Simulation summary

* Th2S3-type titanium sesquioxide (001) surface (Pnma, #62), 8.1 Å film: LAK WF 3.48 eV [lab value: Ti2O3 (R-3c): work function 3.9 eV (single crystal, (10-12) face, UHV cleaved)]
* Sc2OSSe (P63mc): PBEsol effective mass of electrons 0.45 m_e